An H atom (of a hydroxyl; nearest O at 0.975 and 1.90 Å; its O has Zn at 1.97 Å (which has 4 O), In at 2.22 Å (5 O), In at 2.46 Å (3 O)) at interstitial H (charge -1; as a hydroxyl; nearest metals Zn at 2.5 Å, In at 2.5 Å, In at 2.6 Å, Zn at 2.6 Å and In at 3.6 Å) in underdense amorphous InGaZnO4 of density 5.24 g/cm³ was studied in HSE06 on r²SCAN geometries (remark: such values missed their lab check, which had only other elements; a learned potential made the glass; metals trap two of the electrons, and in HSE06 such forms are almost never as stable as charge +1; includes a lasting rearrangement of the glass), where its quadrupolar coupling C_Q(²H) equals 0.267 MHz and its EFG asymmetry parameter η equals 0.05.